## TiO2(B) (space group C2/m), Pd substituting for Ti (5-fold site), 1 in 12
r²SCAN+rVV10 results
remark: doubtful: it includes the strain energy of another functional's geometry
energy of substitution: 9.57 eV

## monoclinic SrLaCuSe3 (space group P21/m, #11), (010) facet, 8.2 Å film
HSE results
electron affinity (EA): 2.68 eV

## AgZn2BO4 (space group I-42m), (100) surface, 4.7 Å film
HSE03 results
electron affinity (EA): 4.74 eV

## cubic Ba2ZrGeO6 (space group Fm-3m, #225)
HSE results
calculated maximum gap around the Fermi energy: 5.596 eV
calculated occupied-unoccupied gap: 5.596 eV

## triclinic In7P5As2 (space group P1, #1), neutral indium vacancy (VIn) (site 5 of 7), 28-atom cell, from the pure elements
PET-OMat-S (machine-learned potential) results
energy of formation: 3.59 eV

## TiPdNiAl (space group F-43m), (110) surface, 12.8 Å film
rev-vdW-DF2 results
density of states N(E) averaged over approximately EF ± 0.2 eV: 0.790 states/eV per atom

## rhombohedral Li2CaPbCl6 (space group R3, #146), neutral calcium-on-lithium antisite (CaLi) (site 2 of 2), 30-atom cell, from the pure elements
r²SCAN results
energy of formation: -0.51 eV

## tetragonal CaRh2GaGe (space group I4mm, #107), (100) facet, 10.4 Å film
GGA-PBEsol results
calculated band gap: 0.00 eV

## 2H-tantalum(IV) sulfide, sulfur-site iodine (IS), 1 in 16
r²SCAN results
remark: doubtful: the cells may differ in a second way, such as a distortion that only some of them made, so their differences needn't come from the stated change
density of states N(E) averaged over approximately EF ± 0.4 eV: 0.464 states/eV per atom

## monoclinic AgNCO (space group P21/m, #11), silver-site tellurium (TeAg), 1 in 8
DSH results
calculated maximum gap around the Fermi energy: 2.322 eV
calculated occupied-unoccupied gap: 2.206 eV
net spin magnetization integrated over the cell: 1 Bohr magnetons
maximum local spin moment: 0.327 Bohr magnetons

## orthorhombic scandium digermanide (space group Cmcm, #63)
r²SCAN+SOC results
remark: doubtful
density of states N(E) averaged over approximately EF ± 0.4 eV: 0.372 states/eV per atom

## In6GaP4As3 (space group Cm), Sn substituting for As (next to 4 In), 1 in 9
PET-OMAD-S (machine-learned potential) results
energy of substitution: 1.40 eV

## monoclinic Fe3Pt2Ni5 (space group P2/m, #10)
GGA-PBEsol results
formation energy from the elements: -0.06 eV atom⁻¹

## CoNiCuSi (space group F-43m), Mn substituting for Co, 1 in 8
GGA-PBEsol results
energy of substitution: 0.44 eV

## trigonal Ga3N2P (space group P3m1, #156), neutral gallium vacancy (VGa) (next to 1 N), 24-atom cell
r²SCAN+D3(BJ) results
density of states N(E) averaged over approximately EF ± 0.4 eV: 0.171 states/eV per atom

## tetragonal CaPt7Sb2P2 (space group I4/mmm, #139), neutral antimony vacancy (VSb), 24-atom cell, from the pure elements
HSE results
remark: doubtful: it includes the strain energy of another functional's geometry
energy of formation: 2.42 eV